Calculated properties

crystal & symmetry & functional & remark & formation energy [eV/atom] \\
\hline
ZrAgIn$_{2}$ & P4/mmm & RPA@r2SCAN & - & -0.30 \\
Cd4SnTe5 & I4/mmm & DFT-PBEsol & - & -0.27 \\
TiCuPt & P63/mmc & DFT-HSE06 & doubtful: it includes the strain energy of another functional's geometry & -0.63 \\
Sn$_{3}$PtS$_{4}$Se$_{4}$ & P3m1 & DFT-r2SCAN & doubtful: it includes the strain energy of another functional's geometry & -0.47 \\